Calculated properties

- NaBiZr2O6 [R3]: HSE03+SOC Debye temperature derived from elastic moduli 441.9 K
- CsAuSe2O8 [P-1]: PBEsol Debye temperature derived from elastic moduli 152.3 K
- KNa4CuO2Se [P4/mmm]: PBEsol Debye temperature derived from elastic moduli 303.4 K
- CoIn2 [P4/mmm]: HSE06 Debye temperature derived from elastic moduli 302.7 K
- CaInCrF6 [P312]: r2SCAN Debye temperature derived from elastic moduli 211.2 K
- Pb2Sn2SeSTe2 [P2/m]: PBEsol Debye temperature derived from elastic moduli 215.1 K
- Mg2LaCdP3 [P6_3/mmc]: PBEsol Debye temperature derived from elastic moduli 337.9 K
- Ca3Cd2Se4Te [Cm]: SevenNet-l3i5 (machine-learned potential) Debye temperature derived from elastic moduli 211.9 K
- RhMg [R-3m]: r2SCAN Debye temperature derived from elastic moduli 414.4 K
- Na2ScSbS4 [P2/m]: PBEsol Debye temperature derived from elastic moduli 367.1 K
- MgCd2ZnS4 [P3m1]: PBEsol Debye temperature derived from elastic moduli 260.9 K
- Pb2CdS2Se [Cm]: PBEsol Debye temperature derived from elastic moduli 186.3 K